Calculated properties

According to WC, Ba₂HfZrN₄ (I4̄, tetragonal) (remark: doubtful: it includes the strain energy of another functional's geometry) has a mixing energy relative to BaZrN₂ and BaHfN₂ in the I4̄2d structure of 0.836 meV atom⁻¹.